Computed values

TaSe₂I₂ in C2/m was studied in r²SCAN+rVV10, where its volume equals 30.1 Å³/atom.